crystal & space group & theory & formation enthalpy [eV per atom] & expt. \\
\hline
NaLi2NbO4 & Pnma & HSE06 & -2.4 & - \\
half-Heusler GeIrNb & - & PBE & -0.6 & - \\
potassium gold arsenide (K$_{2}$AuAs) & Cmcm & HSE06 & -0.6 & - \\
Sr-Pt-In compound Sr$_{2}$Pt$_{2}$In & Cmmm & r2SCAN & -0.8 & - \\
lithium radium tin sulfide (Li$_{2}$RaSnS$_{4}$) & I-42m & r2SCAN & -1.4 & - \\
europium magnesium fluoride (EuMgF$_{4}$) & Cmc2$_{1}$ & r²SCAN+rVV10 & -4.0 & - \\
strontium chromium vanadium oxide (Sr$_{2}$CrVO$_{6}$) & P4/mmm & r²SCAN+U & -2.8 & - \\
cesium cobalt oxide (CsCoO$_{2}$) & C2 & r²SCAN+U & -1.3 & - \\
Ti-V-Mn compound TiVMn & Cmcm & r2SCAN & -0.1 & - \\
B2 rubidium bromide & - & r²SCAN+rVV10 & -2.0 & RbBr (cubic, Fm-3m): formation enthalpy -394.6 kJ/mol (298 K) \\
Sc-Ti-Ru compound ScTiRu$_{2}$ & Fm-3m & r2SCAN & -0.7 & - \\
cesium lithium phosphide (CsLi$_{2}$P) & Pmmn & r2SCAN & -0.7 & - \\
rubidium iron sulfide (Rb$_{3}$FeS$_{3}$) & P-62m & PBE & -0.9 & - \\
AgBr$_{2}$Cs$_{2}$I & Pnma & HSEsol & -1.4 & - \\
calcium iridium silicide (CaIrSi$_{3}$) & I4mm & PBE & -0.6 & - \\
potassium tetrafluorocuprate(II) (K$_{2}$CuF$_{4}$) & P2$_{1}$/c & r²SCAN+rVV10 & -2.6 & - \\